Simulation summary

According to GGA-PBEsol, trigonal Si5C (P3m1) has a resistivity times mean free path, ρλ (along c) of 92.08 10⁻¹⁶ Ω m².

At the r²SCAN level, tetragonal BaCuGa3 (I4mm) (on the lattice of BaCuSn3) shows a resistivity times mean free path, ρλ (along c) of 21.63 10⁻¹⁶ Ω m².

At the r²SCAN level, tetragonal V3Cu2 (I4/mmm) shows a resistivity times mean free path, ρλ (along c) of 18.33 10⁻¹⁶ Ω m².

According to r²SCAN, tetragonal CaCd2As2 (I4/mmm) (on the lattice of CaAg2As2) has a resistivity times mean free path, ρλ (along c) of 15.97 10⁻¹⁶ Ω m².

At the GGA-PBEsol level, tetragonal IrO2 (P4_2/mnm) (+3% uniaxial strain along [001]) shows a resistivity times mean free path, ρλ (along c) of 14.78 10⁻¹⁶ Ω m², an energy relative to the unstrained cell of 15.39 meV/atom and a uniaxial stress, positive in tension of 15.91 GPa.

According to r²SCAN, hexagonal SrPt2Zn3 (P6/mmm) has a resistivity times mean free path, ρλ (along c) of 7.067 10⁻¹⁶ Ω m².

According to vdW-DF2, AlB2-type ScB2 (P6/mmm) has a resistivity times mean free path, ρλ (along c) of 12.09 10⁻¹⁶ Ω m².

At the r²SCAN level, trigonal SrAl2SiSn (P3m1) shows a resistivity times mean free path, ρλ (along c) of 146.1 10⁻¹⁶ Ω m².

At the r²SCAN level, tetragonal CaAgIn (I4/mmm) (on the lattice of CaMgIn) shows a resistivity times mean free path, ρλ (along c) of 34.31 10⁻¹⁶ Ω m².

At the r²SCAN level, rhombohedral La2Rh3Ni (R-3m) shows a resistivity times mean free path, ρλ (along c) of 19.00 10⁻¹⁶ Ω m².

According to r²SCAN, W2AlSi3 (P4mm) has a resistivity times mean free path, ρλ (along c) of 43.55 10⁻¹⁶ Ω m².

At the r²SCAN level, tetragonal Mg5Ni (P4/mmm) shows a resistivity times mean free path, ρλ (along c) of 11.86 10⁻¹⁶ Ω m².